Computed values

We ran a mean-field microkinetic model on r2SCAN+rVV10//rev-vdW-DF2 (worse than guessing on published processes) on Ru thermal ALD process Ru3(CO)12/O2/H2 on Ru(0001) (doses: 10 Pa for 2 s then 100 Pa for 10 s then 100 Pa for 10 s, with 5 s purges) (remark: this model missed its lab check; the model has no sink for the precursor's carbon, so any that stays limits growth; unlimited, CVD-like growth from an endless supply of gas, with solid C favoured) and found that its net GPC (Ru, 300 °C) is 22000 atoms/nm² and its net GPC (Ru, 400 °C) is 220000 atoms/nm².
We ran a mean-field microkinetic model on RPBE//rev-vdW-DF2 (worse than guessing on published processes) on thermal ALD of RuSi on Ru/Si-terminated CsCl-type RuSi(110) from RuF5, then Si2H6 (doses: 10 Pa for 2 s then 100 Pa for 10 s, with 5 s purges) (remark: this model missed its lab check; saturation is unsure, as dense layers rebuild the surface; no growth of RuSi; that may be false, as this functional puts deposition too far uphill; the amount may depend on the film's assumed reach; a gap in growth may be false, as a full layer can jam in the model) and found that its net GPC (Ru, 300 °C) is 0.00 atoms/nm², its net GPC (Si, 300 °C) is 0.0061 atoms/nm², its net GPC (Ru, 400 °C) is 0.091 atoms/nm² and its net GPC (Si, 400 °C) is 0.14 atoms/nm².